Computed values

We ran r2SCAN+rVV10 on a free-standing (1̄01) slab of monoclinic (P21/c) ZrO₂ with 8 cation layers (1 × (O → 2 F) per face per cell, cell area 35 Å²) (remark: not checked against measurements) and found that its expansion (+) or contraction (−) of the 1–2 cation layer spacing relative to bulk (numbering starts at the outermost layer, both faces averaged) is -6.3 %, its expansion (+) or contraction (−) of the 2–3 cation layer spacing relative to bulk (numbering starts at the outermost layer, both faces averaged) is 4.1 %, its expansion (+) or contraction (−) of the 3–4 cation layer spacing relative to bulk (numbering starts at the outermost layer, both faces averaged) is 0.7 % and its expansion (+) or contraction (−) of the 4–5 cation layer spacing relative to bulk (numbering starts at the outermost layer, both faces averaged) is 0.3 %. We ran optB88-vdW//rev-vdW-DF2 on the reaction CH2CHCHCHO* + O* → CH2CHCHCO* + OH* on Ru(0001) (remark: the same calculation in rev-vdW-DF2 missed its lab check) and found that its E_a relative to separately adsorbed reactants is 1.49 eV. We ran PBE0-D3(BJ)//ωB97X-D3(BJ) on gaseous IrFCl⁻ (triplet, anion of: chlorofluoroiridium) (remark: the singlet is spin-contaminated, so the true gap is probably about twice this) and found that its ΔE_elec(singlet − triplet) is 0.39 eV. We ran HSE06 on r2SCAN geometries on a Ga atom (neighbours O at 1.86, 1.87, 1.88 and 1.93 Å; nearest metal Ga at 2.89 Å; 2.59 Å from the defect) at an O vacancy (charge +2; the missing O was bonded to 1 In and 2 Ga; nearest metals Ga at 2.0 Å, In at 2.4 Å, Ga at 2.6 Å, Zn at 2.6 Å and In at 3.2 Å) in a-In–Ga–Zn–O with cation ratio In:Ga:Zn = 1:2:1 (remark: such values missed their lab check; a learned potential made the glass; includes a lasting rearrangement of the glass) and found that its C_Q(⁷¹Ga) is 29.6 MHz and its asymmetry parameter of the nuclear quadrupole interaction is 0.76.